Calculated properties

the V_Si(H)_3 defect near the interface of a SiO2 overlayer on Si(001), model 2 (2.7 Å into the Si from interface 1) was studied in HISS (remark: one site in one model; includes a wider rearrangement of the stack; not checked against measurements), where its −ΔE for the capture of 3 free H atoms, with q = +1 before and after capture equals 9.24 eV, its −ΔE for the capture of 3 free H atoms, with q = 0 before and after capture equals 9.21 eV, its −ΔE for the capture of 3 free H atoms, with q = -1 before and after capture equals 8.50 eV, its energy to remove 3 H atoms to the free-atom limit, Fermi level at the top of the Si valence band equals 9.24 eV, its binding energy relative to 3 free H atoms (positive if bound), Fermi level at mid-gap of Si equals 9.21 eV and its binding energy relative to 3 free H atoms (positive if bound), Fermi level at the CBM of Si equals 8.60 eV. Within DFT-HSE06, a Si vacancy with added 3 H near the interface of pseudomorphic Si0.75Ge0.25 on Si(001) (3.4 Å into the Si from interface 1) (remark: one site in one model; a nearby site is lower; a lower state of another sort isn't counted; not checked against measurements) is found to have a −ΔE for the capture of 3 free H atoms, with q = 0 before and after capture of 9.11 eV, a binding energy relative to 3 free H atoms (positive if bound), Fermi level at the VBM of Si0.75Ge0.25 of 9.11 eV and an energy released on binding 3 free H atoms, EF at mid-gap of Si0.75Ge0.25 of 9.11 eV.